Computed values

GaHf<sub>4</sub>InP<sub>2</sub> (No. 187) by r2SCAN meta-GGA => electric field gradient V<sub>zz</sub> at In -21.9 ×10²¹ V/m², indium electric field gradient (EFG) asymmetry parameter 0.00, In NQCC (absolute value) 408 MHz, highest nuclear quadrupole resonance frequency of indium 68.0 MHz, electric field gradient V<sub>zz</sub> at Ga -12.9 ×10²¹ V/m², gallium electric field gradient (EFG) asymmetry parameter 0.00
AlSnTaO6 (P-31c) by r2SCAN shifted to the HSE06 gap => n(0) 2.02, high-frequency dielectric constant 4.07, refractive index at 589 nm 2.06, long-wavelength Δn 0.074, birefringence value (Δn) at λ = 589 nm 0.076, V-number 36
As<sub>2</sub>SY<sub>3</sub> (No. 164) by r2SCAN meta-GGA => mean imaginary part of the interband dielectric function from 800 to 2500 nm 0.27
CaMg<sub>5</sub>Sr<sub>6</sub> (No. 65) by r2SCAN meta-GGA => E<sub>f</sub> -0.02 eV per atom
Ag<sub>2</sub>F<sub>8</sub>NiTl (No. 10) by r2SCAN+U => mean atomic volume 14.8 Å3/atom
CoEuGeN (No. 129) by HSE06 hybrid DFT => computed energy band gap 0.00 eV
Ge<sub>2</sub>O<sub>6</sub>Zr (No. 15) by r2SCAN shifted to the HSE06 gap => RI at 589 nm (along c) 1.75, refractive index n along [010] at λ = 589 nm 1.78, index of refraction for 589 nm light polarized perpendicular to the bc-plane 1.82
Cu<sub>2</sub>GaS<sub>2</sub>Te (No. 9) by r2SCAN meta-GGA => electric field gradient V<sub>zz</sub> at Ga -3.38 ×10²¹ V/m², gallium electric field gradient (EFG) asymmetry parameter 0.61, Ga NQCC (absolute value) 14.0 MHz, highest nuclear quadrupole resonance frequency of gallium 7.42 MHz, electric field gradient V<sub>zz</sub> at Te -19.5 ×10²¹ V/m², tellurium electric field gradient (EFG) asymmetry parameter 0.68
La2CuO4 (Cmce) by r2SCAN meta-GGA => m<sub>h</sub>* (∥ c) 0.48 m_0, hole effective mass along a 3.6 m_0
CuMg<sub>3</sub>Pd<sub>12</sub> (No. 123) by r2SCAN meta-GGA => Pd–Cu nearest-neighbor distance 2.71 Å, smallest palladium–palladium separation d<sub>min</sub> 2.71 Å, Mg–Pd nearest-neighbor distance 2.76 Å
Mn2TaAl (P4/mmm) by r2SCAN meta-GGA => reflectivity for light of wavelength 450 nm 50 %, reflectivity for light of wavelength 550 nm 47 %, reflectivity for light of wavelength 633 nm 50 %, reflectivity for light of wavelength 650 nm 50 %
As<sub>4</sub>Au<sub>2</sub>Sr (No. 70) by r2SCAN+rVV10 => 5d-projected electron count per Au site in the occupied bands 9.7, occupied Au 5d band centre relative to E<sub>F</sub> -4.60 eV, 4s-projected electron count per As site in the occupied bands 1.7, occupied As 4s band centre relative to E<sub>F</sub> -11.01 eV, 4p-projected electron count per As site in the occupied bands 3.6, occupied As 4p band centre relative to E<sub>F</sub> -3.54 eV
Mo<sub>4</sub>Si<sub>5</sub>Ti<sub>2</sub> (No. 72) by r2SCAN meta-GGA => E<sub>f</sub> -0.57 eV per atom
Sr4Rh2Ga3 (C2/m) by r2SCAN meta-GGA => interband imaginary permittivity ε″ at 0.5 eV 51, interband imaginary permittivity ε″ at 0.75 eV 35, interband imaginary permittivity ε″ at 1 eV 34, interband imaginary permittivity ε″ at 1.25 eV 22, interband imaginary permittivity ε″ at 1.5 eV 16, interband imaginary permittivity ε″ at 2 eV 9.7
BaCr<sub>2</sub>FeO<sub>8</sub> (No. 12) by HSE06 hybrid DFT => largest unsigned sphere-projected magnetic moment among iron sites 3.52 Bohr magnetons
Ca<sub>2</sub>Ge<sub>4</sub>Ir<sub>3</sub>Mg (No. 115), 193Ir nuclear gamma resonance (NGR) spectrum by r2SCAN meta-GGA => ⟨δ⟩ relative to Ir metal 0.58 mm/s
NaNpTe<sub>3</sub>Tl (No. 11) by r2SCAN+rVV10 => hole effective mass m<sub>h</sub>* at 3° from [100] 0.56 m_0, m<sub>h</sub>* along b 1.4 m_0, hole effective mass m<sub>h</sub>* at 3° from the (001) normal 9.8 m_0
ordered Ba<sub>0.5</sub>Sr<sub>0.5</sub>Te<sub>2</sub> (No. 125) by r2SCAN+rVV10 => effective mass of electrons in the (001) plane 0.33 m_0, effective electron mass in the c direction 2.1 m_0
Ca2LaZn (P4mm) by r2SCAN meta-GGA => Ca–Zn nearest-neighbor distance 3.17 Å, La–Zn nearest-neighbor distance 3.20 Å, smallest calcium–calcium separation d<sub>min</sub> 3.72 Å
S<sub>4</sub>SnY<sub>2</sub> (No. 12) by r2SCAN+rVV10 => Bader partial charge averaged over Y sites 2.02 e, Bader partial charge averaged over Sn sites 1.14 e, Bader partial charge averaged over S sites -1.30 e
Al<sub>4</sub>Ir<sub>3</sub>Rh (No. 139), 193Ir nuclear gamma resonance (NGR) spectrum by r2SCAN meta-GGA => ⟨δ⟩ relative to Ir metal -0.48 mm/s
AlSb<sub>2</sub>Zr (No. 38) by r2SCAN meta-GGA => DOS at the Fermi level (SOC included) 0.28 per eV per atom
CsTmCoS3 (Cmcm) by r2SCAN+rVV10 => m<sub>h</sub>* (∥ c) 0.61 m_0, hole effective mass along a 1.4 m_0
CaLa5P6 (C2/m) by r2SCAN+rVV10 => mean atomic volume 27.3 Å3/atom